Computed values

lithium niobate-type MgTiO3 was studied in DFT-PBEsol, where its electron band mass equals 1.78 mₑ. ZnSnS3 [P3m1] (started as P3m1) was studied in PBE+D3(BJ), where its electron band mass equals 0.40 mₑ. Within DFT-r2SCAN, SiC [P3m1] is found to have an electron band mass of 0.35 mₑ. When SiC (phase not stated) is measured, the electron mass is 0.6 m_e. Within DFT (LDA), MoSeS [P-3m1] is found to have an electron band mass of 0.59 mₑ. Within PBE+D3(BJ), LiBiSCl2 [Cmcm] is found to have an electron band mass of 0.41 mₑ. ordered GaSe0.5S0.5 [P-6m2] (-1.6% uniaxial strain along [1-100]) was studied in PBE+D3(BJ), where its electron band mass equals 0.16 mₑ. Hf3ZrS5Se3 [Cm] was studied in PBE+D3(BJ), where its electron band mass equals 0.50 mₑ. MgSn5O6 [Cm] was studied in PBE+D3(BJ), where its electron band mass equals 0.31 mₑ. A 2D slab of ordered CdS0.5Se0.5 was studied in DFT-PBEsol (remark: doubtful: the gap is so narrow that the bands may be inverted), where its electron band mass equals 0.44 mₑ. Within GLLB-SC, ordered Ge0.25Si0.75O2 [C2/m] is found to have an electron band mass of 0.50 mₑ. Within PBEsol+D3, β-InSe [P63/mmc] is found to have an electron band mass of 0.06 mₑ. In the lab, InSe (phase not stated) shows an electron mass of 0.143 m_e. Within DFT-PBEsol, InAlO3 [R32] is found to have an electron band mass of 0.26 mₑ. příbramite (CuSbSe2) [Pnma] (+3% biaxial strain in the (001) plane) was studied in DFT-PBEsol, where its electron band mass equals 0.29 mₑ. Li2BiNbO6 [Amm2] (+3% uniaxial strain along [010]) was studied in DFT-PBE (remark: doubtful), where its electron band mass equals 0.65 mₑ. RuIn3 [P4_2/mnm] (-1.5% uniaxial strain along [001]) was studied in DFT-r2SCAN, where its electron band mass equals 0.69 mₑ. Mg2GeO2Se2 [Cm] (-4.5% uniaxial strain along [010], other dimensions held) was studied in DFT-PBEsol, where its electron band mass equals 0.28 mₑ. CaCN2 [R-3m] was studied in DFT-PBE, where its electron band mass equals 0.62 mₑ. W2Mo2SSe7 [Cm] was studied in GFN1-xTB (tight binding) (remark: doubtful), where its electron band mass equals 0.82 mₑ. Mg2TiSiO6 [R3] (-0.8% biaxial strain in the (10-10) plane) was studied in DFT-r2SCAN, where its electron band mass equals 2.47 mₑ. BaSr2Ti3O9 [P4/mmm] (+3% uniaxial strain along [110]) was studied in LAK, where its electron band mass equals 0.64 mₑ. Within GLLB-SC, Ga7BN8 [Pm] is found to have an electron band mass of 0.23 mₑ. Within LDA (VWN), SrHfO3 [R3m] is found to have an electron band mass of 0.48 mₑ. SrSnO2 [R3m] was studied in PW91 (remark: doubtful), where its electron band mass equals 1.81 mₑ. Within DFT-PBEsol, Mg2Cd2Se3Te [P3m1] is found to have an electron band mass of 0.11 mₑ. Within DFT (LDA), LaAlGa2O6 [R3] is found to have an electron band mass of 0.33 mₑ. GaTaC2 [P6_3mc] was studied in DFT-PBEsol, where its electron band mass equals 0.41 mₑ. Within DFT-PBE, Na2CO3 [C2/m] (+1.2% biaxial strain in the (100) plane) is found to have an electron band mass of 0.61 mₑ. Within LAK, Sc2InAlN4 [Cmmm] (-1% uniaxial strain along [100]) (remark: doubtful) is found to have an electron band mass of 0.37 mₑ. SiO2 [P6_222] (-0.75% uniaxial strain along [1-100]) was studied in DFT (LDA), where its electron band mass equals 0.53 mₑ. In experiments on SiO2 (amorphous), the electron mass is 0.5 m_e (film, tunnelling effective mass, thermally grown thin oxide, Fowler-Nordheim tunnelling). Within rev-vdW-DF2, ScBN2 [Aem2] (on the lattice of GaBN2) is found to have an electron band mass of 0.50 mₑ. wurtzite CuCl (-0.8% uniaxial strain along [1-100]) was studied in DFT-PBE, where its electron band mass equals 0.22 mₑ. In the lab, unstrained CuCl (cubic (Td), F-43m) shows an electron mass of 0.4 m_e (single crystal). Li7NbO6 [R3] (+1% biaxial strain in the (0001) plane) was studied in DFT-r2SCAN (remark: doubtful), where its electron band mass equals 2.81 mₑ.